Calculated properties

compound  case  theory  remark  static permittivity perpendicular to c (at fixed strain)  static permittivity along c (at fixed strain)
wurtzite Ga0.75Sc0.25N with Lu on 8.33% of the cation sites  stress-free, one quasi-random Ga32Sc12Lu4N48 cell  DFT (r2SCAN)  not checked against measurements  10.70  13.51
Mg-Ti co-doped wurtzite AlN with 16.7% Mg and 16.7% Ti on the cation sites  stress-free, one quasi-random Al32Mg8Ti8N48 cell  DFT-LDA  -  9.75  12.36
Mg-Ti co-doped wurtzite AlN with 8.33% Mg and 8.33% Ti on the cation sites  stress-free, one quasi-random Al40Mg4Ti4N48 cell  DFT (r2SCAN)  -  8.58  10.94
Mg-Ta co-doped wurtzite AlN with 33.3% Mg and 16.7% Ta on the cation sites  stress-free, one quasi-random Al24Mg16Ta8N48 cell  DFT (r2SCAN)  -  9.21  12.66
Mg-W co-doped wurtzite AlN with 25% Mg and 8.33% W on the cation sites  stress-free, one quasi-random Al32Mg12W4N48 cell  DFT-LDA  the gap is narrow, which makes responses unsure  10.08  12.30
wurtzite-structure Al$_{0.75}$Sc$_{0.25}$N with 16.7% of its cation sites occupied by Y  (0001) film at +3% biaxial strain, one quasi-random Al28Sc12Y8N48 cell  DFT (PBEsol)  not checked against measurements  11.47  19.65
wurtzite-structure GaN with 41.7% of its cation sites occupied by Sc  (0001) film at +2% biaxial strain, one quasi-random Ga28Sc20N48 cell  r2SCAN+rVV10  not checked against measurements  11.32  15.99
Ca-V co-doped wurtzite AlN with 33.3% Ca and 16.7% V on the cation sites  stress-free, one quasi-random Al24Ca16V8N48 cell  DFT-LDA  -  14.10  14.74